Task: estimate the HSE06 hybrid DFT result for Mg replacing Si complexed with a C-on-Si antisite defect in 4H-carborundum (4H polytype, charge -1, spin 1/2, on the quasi-cubic site of Si and the quasi-cubic site of Si, about C1 symmetry, nucleus: C with 1 C at 1.67 Å and 3 Si at 1.92 to 1.94 Å, 2.5 Å from the atom with the most spin).
Answer: principal ¹³C hyperfine value (smallest in size) 30.7 MHz, principal ¹³C hyperfine value (middle in size) 30.9 MHz, principal ¹³C hyperfine value (largest in size) 54.2 MHz and core-polarization part of the isotropic ¹³C hyperfine coupling -7.68 MHz

Task: estimate the HSE06 hybrid DFT result for substitutional Hg in cubic diamond (carbon) (charge 0, spin 1, about C2v symmetry, nucleus: C with 3 C at 1.49 to 1.50 Å and 1 Hg at 1.96 Å, with the most spin, mean of 2 alike).
Answer: principal ¹³C hyperfine value (smallest in size) 4.29 MHz, principal ¹³C hyperfine value (middle in size) 5.85 MHz, principal ¹³C hyperfine value (largest in size) 83.5 MHz and core-polarization part of the isotropic ¹³C hyperfine coupling -32.3 MHz